Simulation summary

LAK on r2SCAN geometries predicts that a Ga atom (with a share of the trapped electrons; neighbours O at 1.88, 1.90 and 1.91 Å; nearest metal Ga at 2.55 Å; 1.47 Å from the defect) at an O vacancy (charge 0; the missing O was bonded to 2 Ga and 1 Zn; nearest metals Ga at 1.5 Å, Ga at 1.5 Å, Zn at 2.1 Å, Zn at 3.0 Å and Zn at 3.4 Å) in a-GaZnO (Ga:Zn = 1:5) (remark: such values missed their lab check; a learned potential made the glass) has a gallium-71 quadrupolar coupling C_Q of -14.6 MHz and an asymmetry η_Q of the quadrupole coupling tensor of 0.72. LAK on r2SCAN geometries gives a Ga atom (bonded to 4 O; 2.99 Å from the defect) at an O vacancy holding one H (charge +1; as H on metal; the missing O was bonded to 2 Ga and 1 Zn; nearest metals Zn at 1.6 Å, Ga at 1.7 Å, Ga at 3.1 Å, Ga at 3.1 Å and Ga at 3.3 Å) in amorphous In-Ga-Zn oxide (In:Ga:Zn = 1:4:1) (remark: such values missed their lab check; a learned potential made the glass) a gallium-71 quadrupolar coupling C_Q of 11.3 MHz. LAK on r2SCAN geometries predicts that a Ga atom (neighbours O at 1.82, 1.83 and 1.94 Å; H at 1.60 Å; nearest metal Zn at 2.79 Å; 1.6 Å from the defect) at an O vacancy holding two H (charge 0; as two H on metals; the missing O was bonded to 2 Ga and 2 Zn; nearest metals Ga at 2.2 Å, Ga at 2.4 Å, Zn at 2.5 Å, Zn at 2.6 Å and Ga at 3.6 Å) in amorphous Ga-Zn oxide (Ga:Zn = 2:1) (remark: such values missed their lab check; a learned potential made the glass) has a gallium-71 quadrupolar coupling C_Q of 26.1 MHz and an asymmetry η_Q of the quadrupole coupling tensor of 0.45. DFT-r2SCAN predicts that a Ga atom (bonded to 4 O at 1.75 to 1.91 Å) in a-GaZnO (Ga:Zn = 5:1) (defect-free, quenched sample 5) (remark: such values missed their lab check; a learned potential made the glass) has a gallium-71 quadrupolar coupling C_Q of -24.5 MHz and an asymmetry η_Q of the quadrupole coupling tensor of 0.73. LAK on r2SCAN geometries gives a Ga atom (bonded to 4 O; 3.81 Å from the defect) at an O vacancy holding two H (charge 0; as two H on metals; the missing O was bonded to 3 Ga; nearest metals Ga at 1.9 Å, Ga at 2.0 Å, Ga at 2.1 Å, Ga at 3.7 Å and Ga at 3.9 Å) in a-InGaO (In:Ga = 1:5) (remark: such values missed their lab check; a learned potential made the glass) a gallium-71 quadrupolar coupling C_Q of -14.5 MHz. HSE06 on r2SCAN geometries predicts that a Ga atom (bonded to 4 O; to 5 O without the defect; 3.83 Å from the defect) at interstitial H (charge -1; as a hydroxyl; nearest metals Ga at 2.4 Å, Zn at 2.5 Å, Zn at 2.5 Å, Ga at 2.8 Å and Ga at 3.0 Å) in a-GaZnO (Ga:Zn = 1:1) (remark: such values missed their lab check; a learned potential made the glass; metals trap two of the electrons; the sign means little, as η is near 1) has a gallium-71 quadrupolar coupling C_Q of 16.9 MHz. DFT-r2SCAN predicts that a Ga atom (bonded to 5 O; 2.84 Å from the defect) at an O vacancy holding one H (charge +1; as H on metal; the missing O was bonded to 1 In and 2 Ga; nearest metals Ga at 1.9 Å, In at 2.3 Å, Ga at 2.5 Å, Ga at 2.8 Å and Ga at 3.5 Å) in a-InGaO (In:Ga = 1:2) (remark: such values missed their lab check; a learned potential made the glass) has a gallium-71 quadrupolar coupling C_Q of 9.8 MHz and an asymmetry η_Q of the quadrupole coupling tensor of 0.15. LAK on r2SCAN geometries predicts that a Ga atom (bonded to 4 O; 3.71 Å from the defect) at an O vacancy with one H 2.1 Å away (charge -1; as H on metal; the missing O was bonded to 2 In, 1 Ga and 1 Zn; the metals nearest to the vacant site are In at 1.3 Å, In at 2.1 Å, Ga at 2.3 Å, Zn at 2.7 Å and Ga at 3.4 Å) in melt-quenched amorphous InGaZnO₄ (quench rate 3 K/ps) (remark: such values missed their lab check; a learned potential made the glass; metals trap two of the electrons, and in HSE06 such forms are almost never as stable as charge +1) has a gallium-71 quadrupolar coupling C_Q of 23.3 MHz.